Calculated properties

[a mean-field microkinetic model on rev-vdW-DF2 (worse than guessing on published processes)] thermal ALD of Ni on Ni(111) using Ni(CH2CHCH2)2 and HCHO, doses: 10 Pa for 2 s then 100 Pa for 10 s, with 5 s purges (remark: this model missed its lab check; may miss an oxide, with no Hubbard U; the model has no sink for the precursor's carbon, so any that stays limits growth; no growth of Ni, with solid C favoured; that may be false, as this functional puts deposition too far uphill): net Ni growth per cycle at 100 °C = 0.00 atoms/nm²